Simulation summary

Compound, Symmetry, System, Method, Remark, E_vac − E_CBM [eV], measured
rutile ZnF2, P42/mnm, "(110) surface, 10.2 Å film", r2SCAN, -, 4.6, -
orthorhombic molybdic anhydride, -, "2D form, 2 layers thick", r2SCAN, -, 6.9, MoO3 (Pnma): electron affinity = 6.4 eV
aluminum orthotantalate (AlTaO4), "I-4m2, tetragonal", "(100)-oriented surface, thickness t = 5.7 Å", HSE06@PBE, -, 3.5, -
zinc-blende SiGe, F-43m, "(110) surface, 7.8 Å film, hydrogen-capped", LDA, -, 3.6, -
BaLi2GeS4, "I-42m, tetragonal", "(100)-oriented surface, thickness t = 10.0 Å", r2SCAN, -, 3.6, -
wurtzite GeC, P63mc, "(10-10) surface, 14.1 Å film, hydrogen-capped", PBE, -, 1.8, -
BiSb5Te9, "Cm, monoclinic", "2D form, 2 layers thick", PBE+D3(BJ), -, 4.3, -
cesium silicofluoride (Cs2SiF6), "Fm-3m, cubic", "(110)-oriented surface, thickness t = 9.4 Å", LDA, -, 1.6, -
InAlN2, "Pna2_1, orthorhombic", "(100)-oriented surface, thickness t = 14.4 Å", HSE06@PBE, -, 4.1, -
scheelite-type lutetium vanadate, -, "(001)-oriented surface, thickness t = 11.0 Å", vdW-DF2, -, 5.1, -
RbGaF4, -, "(100) film, about 7 Å thick (on the ordered crystal's own axes), with Br for the outermost F", LDA, doubtful, 3.2, -
SnGe4Se2Te3, "Cm, monoclinic", "(010)-oriented surface, thickness t = 6.2 Å", PBEsol, -, 4.3, -
HgZnTe2, "R3m, rhombohedral", "(11-20)-oriented surface, thickness t = 4.5 Å", revPBE, -, 3.3, -
Cs2BrI, "P4/mmm, tetragonal", "(110)-oriented surface, thickness t = 12.4 Å", PBEsol, -, 1.4, -
α-CsCl, Pm-3m, "(110) surface, 14.4 Å film", HSE06@PBE, -, 0.8, -
ilmenite CdSnO3, R-3, "(0001) surface, 20.0 Å film", PBEsol, -, 5.1, -